At the a calculation of effective masses (r2SCAN on HSE06+D3's structure, without spin-orbit coupling) level, SiAsH (space group P21/m) shows a minimum eigenvalue of the hole effective-mass tensor of 0.20 m_e, a hole effective mass in the heaviest direction of 11.49 m_e, a separation ΔE between the top valence band and the next lower band at the hole band edge of 0.72 eV, a minimum energy separation to the next conduction band for states near the CBM of 0.21 eV and a minimum splitting between the top two valence bands near the VBM of 0.58 eV.
According to a calculation of effective masses (r2SCAN on HSE06's structure, without spin-orbit coupling), ZnGaBO4 (space group I-4) has a minimum eigenvalue of the hole effective-mass tensor of 2.46 m_e, a hole effective mass in the heaviest direction of 2.95 m_e, a separation ΔE between the top valence band and the next lower band at the hole band edge of 0.43 eV, a minimum energy separation to the next conduction band for states near the CBM of 4.21 eV and a minimum splitting between the top two valence bands near the VBM of 0.26 eV.
At the a calculation of effective masses (r2SCAN on HSE06+D3's structure, without spin-orbit coupling) level, TlInI2 (space group Amm2) shows a minimum eigenvalue of the hole effective-mass tensor of 0.41 m_e, a hole effective mass in the heaviest direction of 0.66 m_e, a m*_DOS,h of 0.76 m_e, a separation ΔE between the top valence band and the next lower band at the hole band edge of 1.05 eV and a minimum splitting between the top two valence bands near the VBM of 0.92 eV.
According to a calculation of effective masses (r2SCAN on HSE06's structure, without spin-orbit coupling), Zn2As3Br (space group C2/c) has a minimum eigenvalue of the hole effective-mass tensor of 0.45 m_e, a hole effective mass in the heaviest direction of 1.01 m_e, a separation ΔE between the top valence band and the next lower band at the hole band edge of 0.51 eV, a minimum energy separation to the next conduction band for states near the CBM of 0.81 eV, a minimum splitting between the top two valence bands near the VBM of 0.22 eV and an average effective mass of the heavier carrier (r2SCAN) of 0.72 m_e.
According to a calculation of effective masses (r2SCAN on HSE06+D3's structure, without spin-orbit coupling), ZnGa2Se4 (zinc gallium selenide) (space group C2/m) has a minimum eigenvalue of the hole effective-mass tensor of 0.29 m_e, a hole effective mass in the heaviest direction of 2.72 m_e, a separation ΔE between the top valence band and the next lower band at the hole band edge of 0.20 eV, a minimum energy separation to the next conduction band for states near the CBM of 0.00 eV and a minimum splitting between the top two valence bands near the VBM of 0.00 eV.
According to a calculation of effective masses (r2SCAN on HSE06+D3's structure, without spin-orbit coupling), LaHgI5 (space group C2/m) has a minimum eigenvalue of the hole effective-mass tensor of 0.73 m_e, a hole effective mass in the heaviest direction of 2.10 m_e, a separation ΔE between the top valence band and the next lower band at the hole band edge of 0.31 eV, a minimum energy separation to the next conduction band for states near the CBM of 0.42 eV, a minimum splitting between the top two valence bands near the VBM of 0.07 eV and a magnitude of the exchange splitting of the conduction band edge of 0.00 eV.
At the a calculation of effective masses (r2SCAN on HSE06's structure, without spin-orbit coupling) level, Cu2ZnSiSe4 (space group I-4) shows a minimum eigenvalue of the hole effective-mass tensor of 0.90 m_e, a hole effective mass in the heaviest direction of 1.08 m_e, a separation ΔE between the top valence band and the next lower band at the hole band edge of 0.08 eV, a minimum energy separation to the next conduction band for states near the CBM of 0.92 eV, a minimum splitting between the top two valence bands near the VBM of 0.01 eV and an average effective mass of the heavier carrier (r2SCAN) of 1.01 m_e.
According to r2SCAN+D4, WMo2Te6 (space group P-6m2) has a minimum eigenvalue of the hole effective-mass tensor of 0.69 m_e, a separation ΔE between the top valence band and the next lower band at the hole band edge of 0.17 eV and a mean effective mass m* of the heavier charge carrier of 1.04 m_e.
At the PBEsol level, Pb2MoO5 (space group C2/m) shows a minimum eigenvalue of the hole effective-mass tensor of 1.37 m_e, a hole effective mass in the heaviest direction of 40.98 m_e, a m*_DOS,h of 4.29 m_e, a separation ΔE between the top valence band and the next lower band at the hole band edge of 0.38 eV, a minimum splitting between the top two valence bands near the VBM of 0.22 eV and an absolute VBM offset between spin channels of 0.00 eV.
According to a calculation of effective masses (r2SCAN on HSE06's structure, without spin-orbit coupling), Rb2ThO3 (space group C2/m) has a minimum eigenvalue of the hole effective-mass tensor of 3.88 m_e, a hole effective mass in the heaviest direction of 6.71 m_e, a separation ΔE between the top valence band and the next lower band at the hole band edge of 0.18 eV, a minimum energy separation to the next conduction band for states near the CBM of 1.40 eV and a minimum splitting between the top two valence bands near the VBM of 0.02 eV.
At the a calculation of effective masses (r2SCAN on HSE06's structure, without spin-orbit coupling) level, Cd2ScAsO6 (space group R-3) shows a minimum eigenvalue of the hole effective-mass tensor of 2.35 m_e, a hole effective mass in the heaviest direction of 2.84 m_e, a separation ΔE between the top valence band and the next lower band at the hole band edge of 0.00 eV, a minimum energy separation to the next conduction band for states near the CBM of 2.26 eV and a minimum splitting between the top two valence bands near the VBM of 0.00 eV.
According to a calculation of effective masses (r2SCAN on HSE06's structure, without spin-orbit coupling), Cu3TaTe4 (space group P-43m) has a minimum eigenvalue of the hole effective-mass tensor of 0.62 m_e, a hole effective mass in the heaviest direction of 0.62 m_e, a m*_DOS,h of 1.40 m_e, a separation ΔE between the top valence band and the next lower band at the hole band edge of 0.00 eV and a minimum splitting between the top two valence bands near the VBM of 0.00 eV.
At the a calculation of effective masses (r2SCAN on HSE06+D3's structure, without spin-orbit coupling) level, Sn2SeS (space group Pmc21) shows a minimum eigenvalue of the hole effective-mass tensor of 0.18 m_e, a hole effective mass in the heaviest direction of 1.20 m_e, a separation ΔE between the top valence band and the next lower band at the hole band edge of 0.58 eV, a minimum energy separation to the next conduction band for states near the CBM of 0.61 eV and a minimum splitting between the top two valence bands near the VBM of 0.25 eV.
At the a calculation of effective masses (r2SCAN on HSE06's structure, without spin-orbit coupling) level, chalcopyrite copper aluminium diselenide shows a minimum eigenvalue of the hole effective-mass tensor of 0.77 m_e, a hole effective mass in the heaviest direction of 1.32 m_e, a separation ΔE between the top valence band and the next lower band at the hole band edge of 0.16 eV, a minimum energy separation to the next conduction band for states near the CBM of 0.58 eV, a minimum splitting between the top two valence bands near the VBM of 0.08 eV and an average effective mass of the heavier carrier (r2SCAN) of 1.07 m_e.
According to a calculation of effective masses (r2SCAN on HSE06's structure, without spin-orbit coupling), Na2GeTeO6 (space group R3) has a minimum eigenvalue of the hole effective-mass tensor of 13.66 m_e, a hole effective mass in the heaviest direction of 34.38 m_e, a separation ΔE between the top valence band and the next lower band at the hole band edge of 0.16 eV, a minimum energy separation to the next conduction band for states near the CBM of 3.21 eV and a minimum splitting between the top two valence bands near the VBM of 0.01 eV.
At the a calculation of effective masses (r2SCAN on HSE06's structure, without spin-orbit coupling) level, SrAgAsO4 (space group Cmcm) shows a minimum eigenvalue of the hole effective-mass tensor of 0.96 m_e, a hole effective mass in the heaviest direction of 7.41 m_e, a separation ΔE between the top valence band and the next lower band at the hole band edge of 0.00 eV, a minimum vertical separation between the two lowest conduction bands near the CBM (r2SCAN) of 2.43 eV and a minimum splitting between the top two valence bands near the VBM of 0.00 eV.